DFT results

LaMnFeSn2 in I-4m2 / r2SCAN (remark: not the ground state) / mean atomic volume 23.0 Å^3/atom
Hf2SnS3Se3 in P3m1, ε_biax = +3% in the (0001) plane / r²SCAN+D3(BJ) / mean atomic volume 25.0 Å^3/atom
ordered Ge0.25Si0.75 in Cc, -1.5% uniaxial deformation along [100] / Tersoff (force field) / mean atomic volume 18.8 Å^3/atom
ZrVSe2Te2 in P3m1 / LDA / mean atomic volume 22.9 Å^3/atom